First-principles data

Crystal  Symmetry  Method  Density of states within about 0.4 eV of the Fermi energy [states/eV per atom]
Li<sub>2</sub>AgIn  F-43m  WC  0.334